First-principles data

| crystal | symmetry | case | functional | remark | result |
|---|---|---|---|---|---|
| monoclinic HfO2 | P21/c | C on O's site next to S on O's site, in its lowest form at each charge | DFT-HSE06 | not checked against measurements | ΔE^f (q = -2, E_F = E_v, hydrostatic, ΔV/V_0 = -1.5%) 247 meV; ΔE^f (q = -2, E_F = E_v, hydrostatic, ΔV/V_0 = +1.5%) -224 meV; E_form(ε_biax = -2%) − E_form(ε_biax = 0), (001) plane, q = -2, E_F = E_V 950 meV; E_form(ε_biax = +2%) − E_form(ε_biax = 0), (001) plane, q = -2, E_F = E_V -789 meV; ΔE_f (q = -2, E_F = E_VBM) at -1% strain under uniaxial stress along [100] 137 meV; ΔE_f (q = -2, E_F = E_VBM) at +1% strain under uniaxial stress along [100] -137 meV |
| 1 ML H(fcc)/Ru(0001) | - | surface Ru atom (bonded to 2 H and 9 Ru, and to Si of the adsorbate; level with the adsorbate-free surface's top heavy atom; one of 2 alike) beside intact adsorbed SiH2, adsorption density 0.99 nm⁻² | r²SCAN+rVV10 | a bond of the surface opens | minimum bond distance r_min(Ru–H) 1.80 Å; longest Ru–H bond length 1.81 Å; minimum bond distance r_min(Ru–Ru) 2.65 Å; length of the longest ruthenium–ruthenium bond 2.74 Å; Ru–Si bond length to the adsorbate 2.36 Å |
| H_i in the interfacial region of Si₃N₄ on Si(111) | - | distance to interface 1 = 0.6 Å, in a-Si₃N₄, CN(N) = 1 at q = +1, CN(Si) = 1 at q = -1 | DFT-HSE06 | one site in one model; this method missed its lab check | (+1/-1) charge transition level above the Si VBM 1.12 eV; (+1/-1) charge transition level below the CBM of Si 0.01 eV; E_t − E_v (+1/-1), a-Si₃N₄ 2.61 eV; thermodynamic transition level (+1/-1), energy below the conduction band minimum of amorphous Si₃N₄ 1.83 eV |
| 4H-SiC | - | Na_C, 4H polytype, C(h) site, +2 charge state, 1 unpaired electron, off-site Na akin to an interstitial adjacent to a vacancy, 1×10^20 cm⁻³ defects, no phonon–carrier scattering | HSE06 (partly with r²SCAN force constants) + T-matrix and Boltzmann transport | the same calculation in r2SCAN missed its lab check on dopants that give free carriers; leaves out scattering by the defect's spin or reorientation; from a small supercell, whose images affect the defect strongly; rough, as a distortion around the defect is nearly unstable | mean inverse phonon lifetime at 2 THz from the defect mass difference alone 0.011 ns⁻¹; mean inverse phonon lifetime at 3 THz from the defect mass difference alone 0.058 ns⁻¹; mean inverse phonon lifetime at 4 THz from the defect mass difference alone 0.19 ns⁻¹; mean inverse phonon lifetime at 6 THz from the defect mass difference alone 1.2 ns⁻¹; mean inverse phonon lifetime at 8 THz from the defect mass difference alone 7.3 ns⁻¹; mean inverse phonon lifetime at 12 THz from the defect mass difference alone 6.1 ns⁻¹ |
| Al(C₂H₅) adsorbed on Al-terminated D023-ZrAl₃(110) | - | - | rev-vdW-DF2 | - | shortest bond between an Al atom of the adsorbate and an Al atom of the surface 2.56 Å; intra-adsorbate Al–C bond length 2.00 Å; intra-adsorbate C–H bond length 1.10 Å; d_C–C of the adsorbed species 1.53 Å |
| CaF2(111) | - | ligand transfer F* + HBr → Br* + HF, which hands Br to a top Ca atom (originally bonded to 7 F), 1.52 nm² cell | HSE06-D3(BJ)//r²SCAN+rVV10 | r2SCAN+rVV10 missed its lab check on barriers; a barrierless path may exist; a higher saddle may lie on the way; the saddle covers only a later part of the step | energy barrier from the start of the reaction path 0.06 eV; transition-state energy relative to the separated reactants -0.46 eV |
| H interstitial in amorphous In-Ti-O (In:Ti = 5:1) | - | -1 charge state, OH with O bonded to In×3 (2.21/2.24/2.36 Å), d(H···O) = 1.9 Å to the next O | DFT-r2SCAN | a learned potential made the glass; this method's wavenumbers just missed their lab check | O-H stretching frequency in the harmonic approximation 3420 cm-1; O-H bond length 0.980 Å; q_Bader(H) 0.59 e |
| CoSi₂ | Fm3̄m, cubic | fluorite structure, uniaxial tension along [211], all other stress components relaxed | DFT-PBEsol | past the first instability in r2SCAN | true tensile stress at 10% strain 15.1 GPa; true tensile stress at 12.5% strain 17.0 GPa; true tensile stress at 15% strain 21.4 GPa; true tensile stress at 17.5% strain 25.1 GPa; true tensile stress at 20% strain 28.0 GPa; true tensile stress at 22.5% strain 29.8 GPa |
| clean C54-TiSi₂(001) slab | - | surface Si atom (bonded to 2 Si and 4 Ti, and to S of the adsorbate; level with the adsorbate-free surface's top heavy atom) beside intact adsorbed SO2, adsorption density 0.64 nm⁻² | r²SCAN+rVV10 | the thin slab distorts; the surface is metastable, as it has a lower form; at best metastable, as a reacted form is lower | minimum bond distance r_min(Si–Si) 2.46 Å; length of the longest silicon–silicon bond 2.51 Å; minimum bond distance r_min(Si–Ti) 2.57 Å; longest Si–Ti bond length 2.91 Å; Si–S bond length to the adsorbate 2.34 Å |
| CO/ZrN(100), clean surface | - | undissociated, 0.73 molecules/nm² | RPBE | the same calculation in r2SCAN+rVV10 missed its lab check; the program warned about an electronic state | energy of adsorption, negative when adsorption is favorable -0.73 eV |
| amorphous Ga-Zn oxide (Ga:Zn = 1:1) | - | Ga atom (bonded to 4 O; 3.51 Å from the defect) at an O vacancy holding two H (charge +2; as one H on metal and a hydroxyl; the missing O was bonded to 2 Ga and 1 Zn; nearest metals Ga at 1.9 Å, Ga at 1.9 Å, Ga at 3.5 Å, Zn at 3.8 Å and Ga at 3.8 Å) | DFT-r2SCAN | not checked against measurements; a learned potential made the glass; includes a lasting rearrangement of the glass; without the cell's charged background, about 0.2 eV higher per unit of positive charge; with the core hole its sign may differ | Ga 1s XPS binding energy shift (initial-state approximation) referenced to the mean of all Ga sites in the defect-free film 0.31 eV; initial-state chemical shift of the Ga 1s XPS binding energy from the same atom's defect-free value -0.12 eV |
| dehydrated a-SiO₂ (strained, exposed Si sites, 1.4 free OH nm⁻²) | - | C atom (bonded to 3 H and N; one of 8 alike) of intact adsorbed Zr(NMe2)4, adsorption density 0.69 nm⁻² | r²SCAN ΔSCF on r²SCAN+rVV10 geometries | its lab check passed, but had no case like this; one small patch, and a learned potential made the glass; the surface is metastable, as it has a lower form | C 1s binding energy (referenced to the vacuum level of the adsorbate-free surface, calibrated to one measured line) 291.70 eV |